When a potassium-site vacancy (V(K)) in tetragonal Li₂KAsSe₄ (I4̄2m) is calculated with r²SCAN+rVV10 with HSE06 band edges (remark: further charges may be stable), the number of unpaired electrons per defect of charge 0 is 1 and the number of unpaired electrons per defect of charge -1 is 0.00. We ran r²SCAN with HSE06 band edges on an oxygen-site vacancy (V(O)) in triclinic MoNb₂O₈ (P1) (Wyckoff position 1a (1.0, 0.55, 0.0)) (remark: further charges may be stable) and found that its number of unpaired electrons per defect of charge +2 is 0.00 and its number of unpaired electrons per defect of charge +1 is 1. When nitrogen incorporated on the oxygen sublattice (N(O)) in rhombohedral samarium oxyfluoride is calculated with r²SCAN with HSE06 band edges (remark: further charges may be stable), the number of unpaired electrons per defect of charge +3 is 2, the number of unpaired electrons per defect of charge +2 is 1, the number of unpaired electrons per defect of charge 0 is 1 and the number of unpaired electrons per defect of charge -1 is 0.00. We ran r²SCAN with HSE06 band edges on Zr on Ti's site in Pb4Zr3TiO12 (P1) and found that its number of unpaired electrons per defect of charge +1 is 1 and its number of unpaired electrons per defect of charge 0 is 0.00. When an aluminum self-interstitial (Alᵢ) in rhombohedral Al₃Ba₃As₅ (R3̄c) is calculated with r²SCAN+rVV10 with HSE06 band edges, the number of unpaired electrons per defect of charge +3 is 0.00, the number of unpaired electrons per defect of charge +2 is 1, the number of unpaired electrons per defect of charge +1 is 0.00 and the number of unpaired electrons per defect of charge 0 is 1. We ran r²SCAN+rVV10 with HSE06 band edges on O on F's site in SnB2O3F2 (P31m) and found that its number of unpaired electrons per defect of charge +1 is 0.00, its number of unpaired electrons per defect of charge 0 is 1 and its number of unpaired electrons per defect of charge -1 is 0.00. We ran r²SCAN with HSE06 band edges on nitrogen incorporated on the oxygen sublattice (N(O)) in orthorhombic ZnMg₃O₄ (Pmmm) (Wyck. 2s, x/a = 0.5, y/b = 0, z/c = 0.24) and found that its number of unpaired electrons per defect of charge +1 is 2, its number of unpaired electrons per defect of charge 0 is 1 and its number of unpaired electrons per defect of charge -1 is 0.00. We ran r²SCAN+rVV10 with HSE06 band edges on magnesium incorporated on the scandium sublattice (Mg(Sc)) in orthorhombic ScCuSb₂S₅ (Cmc2₁) (remark: further charges may be stable) and found that its number of unpaired electrons per defect of charge 0 is 1 and its number of unpaired electrons per defect of charge -1 is 0.00.